{"compound": "orthorhombic V₂B₃", "space_group": "Cmcm, #63", "system": "ε_biax = +2% in the (001) plane, all other strains zero", "method": "r²SCAN+D3(BJ)", "density of states N(E) averaged over approximately EF ± 0.2 eV [states/eV per atom]": 0.393, "strain energy [meV/atom]": 14.72, "average of the two in-plane principal stresses (tension taken as positive) [GPa]": 13.81}
{"compound": "trigonal TaWS₂Se₂", "space_group": "P3m1, #156", "system": "(0001) in-plane biaxial strain of +3%", "method": "LAK", "density of states N(E) averaged over approximately EF ± 0.2 eV [states/eV per atom]": 0.430}
{"compound": "hexagonal PdAg₃", "space_group": "P6₃/mmc, #194", "method": "LDA (VWN)", "density of states N(E) averaged over approximately EF ± 0.2 eV [states/eV per atom]": 0.288}
{"compound": "tetragonal SnSi₂", "space_group": "I4̄m2, #119", "system": "(001) in-plane biaxial strain of -2%", "method": "GW (G0W0 from r²SCAN)", "calculated minimum direct band gap [eV]": 0.845}